{"compound": "Zn9GaAl2", "space_group": "P4/mmm", "method": "r²SCAN", "unscreened free-electron (Drude) plasma energy [eV]": 10.90, "unscreened plasma energy (minimum over polarisation directions) [eV]": 10.53, "position of the lowest plasmon resonance [eV]": 13.20, "plasmonic quality factor −ε1/ε2 at 633 nm": 4.2, "solar absorptance of an opaque sample [%]": 10, "visible transmittance T_vis at a film thickness of 10 nm [%]": 20}
{"compound": "Mo2AsS2", "space_group": "P21/m", "method": "r²SCAN", "unscreened free-electron (Drude) plasma energy [eV]": 2.67, "unscreened plasma energy (minimum over polarisation directions) [eV]": 1.24, "position of the lowest plasmon resonance [eV]": 22.54, "solar absorptance of an opaque sample [%]": 57, "visible transmittance T_vis at a film thickness of 10 nm [%]": 30, "width of the energy range where the principal components of Re ε differ in sign [eV]": 0.00}
{"compound": "YAgGa3", "space_group": "I4mm", "method": "r²SCAN", "unscreened free-electron (Drude) plasma energy [eV]": 4.14, "unscreened plasma energy (minimum over polarisation directions) [eV]": 2.38, "position of the lowest plasmon resonance [eV]": 13.62, "plasmonic quality factor −ε1/ε2 at 633 nm": 0.06, "solar absorptance of an opaque sample [%]": 39, "visible transmittance T_vis at a film thickness of 10 nm [%]": 15}
{"compound": "La2InSb", "space_group": "Cmcm", "method": "r2SCAN+rVV10", "unscreened free-electron (Drude) plasma energy [eV]": 1.95, "unscreened plasma energy (minimum over polarisation directions) [eV]": 0.74, "position of the lowest plasmon resonance [eV]": 12.25, "solar absorptance of an opaque sample [%]": 58, "visible transmittance T_vis at a film thickness of 10 nm [%]": 33, "width of the energy range where the principal components of Re ε differ in sign [eV]": 0.00}
{"compound": "TaPt6Cu5", "space_group": "Cmmm", "method": "r²SCAN", "unscreened free-electron (Drude) plasma energy [eV]": 4.87, "unscreened plasma energy (minimum over polarisation directions) [eV]": 4.59, "plasmonic quality factor −ε1/ε2 at 633 nm": 0.02, "solar absorptance of an opaque sample [%]": 37, "visible transmittance T_vis at a film thickness of 10 nm [%]": 17, "width of the energy range where the principal components of Re ε differ in sign [eV]": 0.00}
{"compound": "YGa5Al", "space_group": "P4/mmm", "method": "r²SCAN", "unscreened free-electron (Drude) plasma energy [eV]": 6.17, "unscreened plasma energy (minimum over polarisation directions) [eV]": 5.70, "position of the lowest plasmon resonance [eV]": 14.19, "plasmonic quality factor −ε1/ε2 at 633 nm": 0.59, "solar absorptance of an opaque sample [%]": 24, "visible transmittance T_vis at a film thickness of 10 nm [%]": 9}
{"compound": "Ti2TaNb8", "space_group": "C2/m", "method": "r²SCAN", "unscreened free-electron (Drude) plasma energy [eV]": 4.58, "unscreened plasma energy (minimum over polarisation directions) [eV]": 4.48, "position of the lowest plasmon resonance [eV]": 10.87, "plasmonic quality factor −ε1/ε2 at 633 nm": 0.39, "solar absorptance of an opaque sample [%]": 31, "visible transmittance T_vis at a film thickness of 10 nm [%]": 26}
{"compound": "Sc2Co3Al", "space_group": "P63/mmc", "method": "r²SCAN", "unscreened free-electron (Drude) plasma energy [eV]": 2.91, "unscreened plasma energy (minimum over polarisation directions) [eV]": 2.49, "position of the lowest plasmon resonance [eV]": 14.83, "plasmonic quality factor −ε1/ε2 at 633 nm": 0.15, "solar absorptance of an opaque sample [%]": 38, "visible transmittance T_vis at a film thickness of 10 nm [%]": 21}
{"compound": "Ti5H6", "space_group": "Immm", "method": "r²SCAN", "unscreened free-electron (Drude) plasma energy [eV]": 2.78, "unscreened plasma energy (minimum over polarisation directions) [eV]": 1.85, "position of the lowest plasmon resonance [eV]": 12.93, "solar absorptance of an opaque sample [%]": 44, "visible transmittance T_vis at a film thickness of 10 nm [%]": 26, "width of the energy range where the principal components of Re ε differ in sign [eV]": 0.00}
{"compound": "Y4Pt2Ga5", "space_group": "P2/m", "method": "r²SCAN", "unscreened free-electron (Drude) plasma energy [eV]": 4.19, "unscreened plasma energy (minimum over polarisation directions) [eV]": 3.35, "position of the lowest plasmon resonance [eV]": 13.97, "plasmonic quality factor −ε1/ε2 at 633 nm": 0.39, "solar absorptance of an opaque sample [%]": 36, "visible transmittance T_vis at a film thickness of 10 nm [%]": 29}
{"compound": "Ta3Nb", "space_group": "P4/mmm", "method": "r²SCAN", "unscreened free-electron (Drude) plasma energy [eV]": 8.63, "unscreened plasma energy (minimum over polarisation directions) [eV]": 8.57, "position of the lowest plasmon resonance [eV]": 21.82, "plasmonic quality factor −ε1/ε2 at 633 nm": 0.46, "solar absorptance of an opaque sample [%]": 32, "visible transmittance T_vis at a film thickness of 10 nm [%]": 40}
{"compound": "PtCu4Au3", "space_group": "I4/mmm", "method": "r²SCAN", "unscreened free-electron (Drude) plasma energy [eV]": 7.07, "unscreened plasma energy (minimum over polarisation directions) [eV]": 6.94, "plasmonic quality factor −ε1/ε2 at 633 nm": 0.79, "solar absorptance of an opaque sample [%]": 29, "visible transmittance T_vis at a film thickness of 10 nm [%]": 31, "width of the energy range where the principal components of Re ε differ in sign [eV]": 0.00}